* α-quartz SiO2(10-10) with 7.6 vicinal silanols per nm², etch step (*O)2SiF2 + HF(g) → (*O)SiF3 + *OH (HF breaking the Si-O back bond, with a neighbouring group of the surface as the proton's relay; once the site has reacted with 1 HF), 1.31 nm² cell: HSE06-D3(BJ)//r²SCAN+rVV10 (remark: r2SCAN+rVV10 missed its lab check on barriers) E(TS) − E(adsorbed reactants) 1.36 eV, E_TS (relative to separated reactants) 0.66 eV, backward barrier 1.03 eV